Computed values

Al(CH3CH(CH2)CH3)(EtCp) adsorbed on Al-terminated Ni2Al3(10-11) by rev-vdW-DF2 (remark: an adsorbate's ring lies on the surface, and has nearly left its metal) => shortest Al-Al bond length at the adsorbate/surface interface 2.58 Å, shortest C–Al bond length between adsorbate and surface 2.04 Å, r_max(Al–C), adsorbate-internal bonds 2.12 Å, maximum C-C bond length within the adsorbate 1.56 Å